* monoclinic Y2MoO6, P interstitial (P_{i}): r2SCAN, against HSE06's band edges acceptor transition level relative to the valence band maximum 3.24 eV
* ZnAlAsSe [R3m], Ni on the Al site (NiAl): r2SCAN, against HSE06's band edges acceptor transition level relative to the valence band maximum 1.01 eV, deepest defect level measured from the nearest band edge 1.01 eV